Calculated properties

Compound & Space group & System & Functional & Result \\
\hline
KScMo3O8 & P63mc & temperature: 300 & r2SCAN+U & phonon thermal conductivity κ$_{ph}$ in the direction where it is highest, from the Boltzmann equation with r2SCAN+U at 300 K 4.57 W/mK; directionally averaged isotopically pure lattice thermal conductivity κ$_{lat}$ at 300 K from the Boltzmann transport equation with r²SCAN+U 3.32 W/mK; four-phonon scattering fraction for heat-carrying modes at 300 K from the Boltzmann transport equation with r2SCAN+U 11.0 %; mean free path at which the normalized cumulative κ$_{ph}$ reaches 0.5 at 300 K in r²SCAN+U BTE calculations 11.5 nm; κ$_L$ along a at 300 K (BTE, r2SCAN+U) 4.57 W/mK; lattice thermal conductivity along the b axis at 300 K (BTE, r2SCAN+U) 4.57 W/mK \\
perovskite NiLiH$_3$ & - & - & r2SCAN & formation energy per atom -0.29 eV atom⁻¹ \\
zinc hexafluorogermanate & Fm-3m, no. 225 & - & r2SCAN & magnetic moment 0.00 Bohr magnetons per atom \\
AlNb$_2$TiB$_8$ & P6/mmm, no. 191 & - & r2SCAN & volumetric mass density 5.41 g/cm3; energy above the lowest-energy combination of other phases 23 meV/atom; crystal binding energy relative to isolated atoms 6.56 eV atom⁻¹; DOS(E$_F$) 0.21 per eV per atom \\